DFT results

formula & symmetry & system & functional & result \\
\hline
tetragonal SrRhGa & P4/nmm, No. 129 & (1 0 1) face, slab thickness = 11.2 Å & LDA & calculated electronic band gap 0.00 eV \\
Pt5AlSn & P4/mmm & neutral Pt-on-Sn antisite, 28-atom cell & AM05 & electronic density of states near the Fermi level (within about 0.4 eV) 0.676 states/eV per atom \\